Calculated properties

Within DFT-PBEsol, trigonal KBMo2O8 (#164) (1.5 GPa) is found to have a lowest ω_opt(Γ) (< 0 if imaginary) of -338.0 1/cm, an average high-frequency dielectric constant of 3.818, a mean long-wavelength refractive index of 1.954 and a refractive index difference n_e − n_o of -0.102.
Within DFT-r2SCAN, L10 NiPd (+3.6% [100]/[001] shear strain) is found to have an electronic DOS in a window of about ±0.2 eV centered on the Fermi energy of 1.392 states/eV per atom, an average Fermi velocity of 3.048 10⁵ m/s, a spin polarization near the Fermi level of -81.63 % and a maximum atom-resolved spin moment of 0.935 Bohr magnetons.
Within DFT-r2SCAN, tetragonal MoPt (#123) is found to have an atomic volume of 15 Å3/atom.
Within MACE-MPA-0 (machine-learned potential), monoclinic InGaAl2O6 (#8) is found to have a formation energy per atom of -2.4 eV per atom.
rhombohedral InBSb2 (#160) (3 GPa) was studied in DFT-r2SCAN, where its a equals 4.059 Å, its unit-cell edge length c equals 21.02 Å, its crystal density equals 6.129 g/cm³, its average nearest-neighbor distance ⟨d_NN⟩ equals 2.410 Å, its shortest In–neighbor distance in the first coordination shell equals 2.693 Å and its distance from In to its farthest first-shell neighbor equals 2.766 Å.
Within GW (G₀W₀@PBE), trigonal Ga2AlP3 (#156) is found to have a computed direct gap E_g,dir of 2.613 eV.
trigonal ordered MoSe1.5Te0.5 (#156) ((0001) biaxial strain, ε = -1%) was studied in PBE+D3(BJ), where its lowest ω_opt(Γ) (< 0 if imaginary) equals 30.94 1/cm.
Within DFT-PBEsol, tetragonal Li2CdSrH6 (#123) is found to have a lowest ω_opt(Γ) (< 0 if imaginary) of -233.1 1/cm.
Within DFT-r2SCAN, Ta2V3CN4 (Amm2) is found to have an electronic DOS in a window of about ±0.2 eV centered on the Fermi energy of 0.393 states/eV per atom.
Within DFT-PBEsol, cubic Mn3Ge (#221) is found to have an atomic volume of 12 Å3/atom.
hexagonal TaSi2 (-1.5% [1-100] uniaxial strain) was studied in DFT-PBE, where its electronic DOS in a window of about ±0.2 eV centered on the Fermi energy equals 0.359 states/eV per atom.
triclinic Na6AsPS4Se4 (#1) ((001) biaxial strain, ε = +1%) was studied in DFT-PBEsol, where its distance from S to its farthest first-shell neighbor equals 2.200 Å and its lattice strain perpendicular to the (001) planes equals -0.798 %.
Within r2SCAN+D3(BJ), hexagonal AlB7N8 (#187) is found to have an a of 2.602 Å, a unit-cell edge length c of 26.81 Å, a crystal density of 2.267 g/cm³, an average nearest-neighbor distance ⟨d_NN⟩ of 1.502 Å, a shortest Al–neighbor distance in the first coordination shell of 1.502 Å and a distance from Al to its farthest first-shell neighbor of 1.502 Å.
rhombohedral HgCdSTe (#160) was studied in DFT (LDA), where its crystal density equals 6.819 g/cm³, its average nearest-neighbor distance ⟨d_NN⟩ equals 2.577 Å, its a equals 4.331 Å, its unit-cell edge length c equals 21.26 Å and its avg. 1NN shell distance (Cd site) equals 2.486 Å.
InGa3Sb4 (R3m) (at 4 GPa) was studied in DFT-PBE, where its lowest ω_opt(Γ) (< 0 if imaginary) equals 25.14 1/cm.
rhombohedral ScInO3 (#155) was studied in DFT-r2SCAN, where its crystal density equals 5.594 g/cm³, its average nearest-neighbor distance ⟨d_NN⟩ equals 2.103 Å, its a equals 5.423 Å, its unit-cell edge length c equals 14.53 Å and its average distance from the In site to its 6 nearest neighbors equals 2.198 Å.